Computed values

We ran GLLB-SC on SrCsCO₃F [P-6m2] (ε_biax = -3% in the (11-20) plane) (remark: doubtful) and found that its direction-averaged hole mass mh (harmonic mean) is 2.542 m_0.

When Ga₂SeS [R3m] is calculated with r2SCAN+rVV10, the direction-averaged hole mass mh (harmonic mean) is 0.400 m_0.

We ran PBEsol+SOC on AlYB₂O₆ [R-3] (remark: doubtful) and found that its direction-averaged hole mass mh (harmonic mean) is 1.328 m_0.

When Cd₄Se₃Te [Cm] (ε_biax = +2.4% in the (100) plane) is calculated with vdW-DF-cx, the direction-averaged hole mass mh (harmonic mean) is 0.169 m_0, the strain-induced change in total energy is 7.476 meV per atom and the average of the two in-plane principal stresses (tension taken as positive) is 1.668 GPa.